{"formula": "tetragonal NaCe₄S₅", "sg": "I4/m", "xc": "DFT (r2SCAN)", "heat of formation [eV per atom]": -2.24}
{"formula": "orthorhombic TlZnVF₆", "sg": "Imma", "xc": "r2SCAN+U", "E above hull [meV/atom]": 14, "density [g/cm³]": 5.19, "DFT+SOC formation energy [eV per atom]": -2.717}
{"formula": "cubic BaCaAuBi", "sg": "F4̄3m", "xc": "r2SCAN shifted to the HSE06 gap with spin–orbit coupling", "refractive index n (λ → ∞)": 5.23, "high-frequency dielectric constant": 27.3, "refractive index n (λ = 589 nm)": 3.09, "direct optical absorption onset E_onset at 1 μm⁻¹ [eV]": 0.65, "theoretical absorption onset relative to the band gap [eV]": 0.18, "direct optical absorption onset E_onset at 10 μm⁻¹ [eV]": 0.80}
{"formula": "rhombohedral Cs₄Pm₃BiS₈", "sg": "R3̄m", "xc": "r2SCAN+rVV10 shifted to the HSE06 gap", "refractive index n (λ → ∞)": 2.29, "high-frequency dielectric constant": 5.24, "refractive index n (λ = 589 nm)": 2.42, "double refraction at long wavelengths": 0.108, "optical anisotropy Δn (589 nm)": 0.143, "Abbe number V_d": 13}
{"formula": "orthorhombic LiAgCaCl₄", "sg": "Imma", "xc": "r2SCAN shifted to the HSE06 gap", "n_a(589 nm)": 1.73, "n (E ∥ b, λ = 589 nm)": 1.77, "RI at 589 nm (along c)": 1.75}
{"formula": "Rh5Pt", "sg": "P4/mmm", "xc": "DFT (r2SCAN)", "theoretical electronic band gap [eV]": 0.00}
{"formula": "monoclinic Mg₅Ag₂Ga₂", "sg": "C2/m", "xc": "DFT (r2SCAN)", "real permittivity ε′ at 633 nm": -12, "imaginary part of the dielectric constant at a wavelength of 633 nm": 29}
{"formula": "Cs3Cd2SnF9", "sg": "P-3m1", "xc": "r2SCAN shifted to the HSE06 gap", "refractive index perpendicular to the c axis at 589 nm": 1.69, "RI at 589 nm (along c)": 1.70}
{"formula": "tetragonal Fr₂CuO₂", "sg": "I4/mmm", "xc": "r2SCAN+rVV10", "product of resistivity and electron mean free path along the least favourable axis [×10⁻¹⁶ Ω m²]": 325, "transport spin polarization [%]": -100}
{"formula": "C18H14MnN8O4", "sg": "P-1", "xc": "r2SCAN+rVV10", "ratio of bulk to shear moduli (K/G)": 2.63, "longitudinal acoustic velocity [km/s]": 3.96, "sound velocity v_T (shear mode) [km/s]": 1.99, "average sound velocity [km/s]": 2.23, "Debye temperature θ_D [K]": 294, "minimal lattice thermal conductivity (k_min) [W m-1 K-1]": 0.87}
{"formula": "tetragonal TiTaFe₂", "sg": "P4/mmm", "xc": "DFT (r2SCAN)", "L* (CIELAB colour)": 78, "CIE a*": 1, "b* value": 1, "CIELAB chroma C*": 1}
{"formula": "orthorhombic calcium chromate", "sg": "Cmcm", "xc": "hybrid DFT (HSE06)", "theoretical electronic band gap [eV]": 4.18}